Task: estimate the PBE0-D3(BJ)/SMD//B3LYP-D4 with no outer waters result for the aqueous equilibrium [Ru(SO4)(H2O)5] + SO4²⁻ ⇌ [Ru(SO4)2(H2O)4]²⁻ + H2O (ligand, in any protonation state: sulfate) (remark: the same calculation in ωB97M-V/SMD missed its lab check; the method's mean absolute error on like measurements is 10.0 log units; a structure keeps a stray imaginary mode).
Answer: log10 of the binding constant at 25 °C 8.5

Q: What does PBE0-D3(BJ)/SMD//B3LYP-D4 with no outer waters give for the reaction [Al(H2O)6]³⁺ + C6H15NO3 ⇌ [Al(C6H15NO3)(H2O)5]³⁺ + H2O in aqueous solution (ligand, in any protonation state: triethanolamine) (remark: the same calculation in ωB97M-V/SMD missed its lab check; the method's mean absolute error on like measurements is 10.0 log units)?
A: The log10 of the binding constant at 25 °C is 14.4.

Task: estimate the r2SCAN-D4/SMD//B3LYP-D4 with no outer waters result for the reaction [In(C6H5N3)(H2O)5]³⁺ + C6H5N3 ⇌ [In(C6H5N3)2(H2O)4]³⁺ + H2O in aqueous solution (ligand, in any protonation state: benzotriazole) (remark: the same calculation in ωB97M-V/SMD missed its lab check; the method's mean absolute error on like measurements is 10.1 log units).
Answer: log10 of the binding constant at 25 °C 0.9

Q: What does LC-ωPBE-D3(BJ)/SMD//B3LYP-D4 with no outer waters give for the ligand-exchange equilibrium [Cu(H2O)6]²⁺ + C6H18N4 ⇌ [Cu(C6H18N4)(H2O)]²⁺ + 5 H2O in water (ligand, in any protonation state: triethylenetetramine) (remark: the same calculation in ωB97M-V/SMD missed its lab check; the method's mean absolute error on like measurements is 10.4 log units)?
A: The log10 of the binding constant at 25 °C is 45.2.

Task: estimate the DLPNO-CCSD(T)/CBS//B3LYP-D4 plus ωB97M-V/SMD solvation with no outer waters result for the reaction [Sn(H2PO4)(H2O)4]⁺ + H2PO4⁻ ⇌ [Sn(H2PO4)2(H2O)] + 3 H2O in aqueous solution (ligand, in any protonation state: phosphate) (remark: the same calculation in ωB97M-V/SMD missed its lab check; the method's mean absolute error on like measurements is 9.5 log units).
Answer: log10 of the binding constant at 25 °C 12.2

Task: estimate the r2SCAN-D4/SMD//B3LYP-D4 with no outer waters result for the aqueous equilibrium [Ba(H2O)9]²⁺ + C4H4O6²⁻ ⇌ [Ba(C4H4O6)(H2O)6] + 3 H2O (ligand, in any protonation state: L-tartrate) (remark: the same calculation in ωB97M-V/SMD missed its lab check; the method's mean absolute error on like measurements is 10.1 log units).
Answer: log10 of the binding constant at 25 °C 4.3

Q: What does ωB97M-V/C-PCM//B3LYP-D4 with no outer waters give for the reaction [Ce(H3SiO4)(H2O)7]²⁺ + H3SiO4⁻ ⇌ [Ce(H3SiO4)2(H2O)6]⁺ + H2O in aqueous solution (ligand, in any protonation state: silicate) (remark: the same calculation in ωB97M-V/SMD missed its lab check)?
A: The log10 of the binding constant at 25 °C is 15.9.

Q: What does ωB97M-V/C-PCM//B3LYP-D4 with no outer waters give for the substitution of C3H3N2⁻ for H2O in aqueous [Ir(H2O)6]³⁺ to form [Ir(C3H4N2)(OH)(H2O)4]²⁺ (ligand, in any protonation state: pyrazole) (remark: the same calculation in ωB97M-V/SMD missed its lab check)?
A: The log10 of the binding constant at 25 °C is 43.2.

Q: What does ωB97M-V/SMD//B3LYP-D4 with no outer waters give for the ligand-exchange equilibrium [Fe(C2H8N2)(H2O)4]²⁺ + C2H8N2 ⇌ [Fe(C2H8N2)2(H2O)2]²⁺ + 2 H2O in water (ligand, in any protonation state: ethylenediamine) (remark: this method missed its lab check; the method's mean absolute error on like measurements is 9.3 log units)?
A: The log10 of the binding constant at 25 °C is 8.5 and the standard Gibbs energy of reaction at 25 °C is -48.7 kJ/mol.

Q: What does PBE0-D3(BJ)/SMD//B3LYP-D4 with 12 explicit outer waters give for the aqueous equilibrium [Zn(C6H5N3)(H2O)5]²⁺ + C6H5N3 ⇌ [Zn(C6H5N3)2(H2O)4]²⁺ + H2O (ligand, in any protonation state: benzotriazole) (remark: the same calculation in ωB97M-V/SMD missed its lab check; the method's mean absolute error on like measurements is 3.3 log units; a structure keeps a stray imaginary mode)?
A: The log10 of the binding constant at 25 °C is 3.8.

Task: estimate the DLPNO-CCSD(T)/CBS//B3LYP-D4 plus ωB97M-V/SMD solvation with no outer waters result for the complexation equilibrium [Al(C2H4NO2)(H2O)4]²⁺ + C2H4NO2⁻ ⇌ [Al(C2H4NO2)2(H2O)2]⁺ + 2 H2O in water (ligand, in any protonation state: glycinate) (remark: the same calculation in ωB97M-V/SMD missed its lab check; the method's mean absolute error on like measurements is 9.5 log units).
Answer: log10 of the binding constant at 25 °C 17.9

Task: estimate the ωB97M-V/SMD//B3LYP-D4 with 12 explicit outer waters plus a DLPNO-CCSD(T) correction found without them result for the ligand substitution [Ir(H2O)6]³⁺ + C2H4NO2⁻ → [Ir(C2H4NO2)(H2O)4]²⁺ + 2 H2O in water (ligand, in any protonation state: glycinate) (remark: the same calculation in ωB97M-V/SMD missed its lab check; the method's mean absolute error on like measurements is 2.3 log units).
Answer: log10 of the binding constant at 25 °C 22.4

Q: What does PBE0-D3(BJ)/SMD//B3LYP-D4 with no outer waters give for the aqueous equilibrium [Ce(H2O)9]⁴⁺ + C10H12N2O8⁴⁻ ⇌ [Ce(C10H12N2O8)(H2O)2] + 7 H2O (ligand, in any protonation state: ethylenediaminetetraacetate) (remark: the same calculation in ωB97M-V/SMD missed its lab check; the method's mean absolute error on like measurements is 10.0 log units)?
A: The log10 of the binding constant at 25 °C is 76.7.

Task: estimate the ωB97M-V/C-PCM//B3LYP-D4 with no outer waters result for the substitution of H3SiO4⁻ for H2O in aqueous [Mn(H2O)6]³⁺ to form [Mn(H3SiO4)(H2O)5]²⁺ (ligand, in any protonation state: silicate) (remark: the same calculation in ωB97M-V/SMD missed its lab check).
Answer: log10 of the binding constant at 25 °C 39.1

Task: estimate the ωB97M-V/SMD//B3LYP-D4 with 12 explicit outer waters result for the aqueous equilibrium [Ir(H2O)6]³⁺ + C6H5N3 ⇌ [Ir(C6H5N3)(H2O)5]³⁺ + H2O (ligand, in any protonation state: benzotriazole) (remark: this method missed its lab check; the method's mean absolute error on like measurements is 2.5 log units).
Answer: log10 of the binding constant at 25 °C 9.5 and standard Gibbs energy of reaction at 25 °C -54.1 kJ/mol

Q: What does PBE0-D3(BJ)/SMD//B3LYP-D4 with no outer waters give for [HfF3(H2O)5]⁺(aq) + F⁻(aq) ⇌ [HfF4(H2O)4](aq) + H2O (remark: the same calculation in ωB97M-V/SMD missed its lab check; the method's mean absolute error on like measurements is 10.0 log units; a structure keeps a stray imaginary mode)?
A: The log10 of the binding constant at 25 °C is 19.4.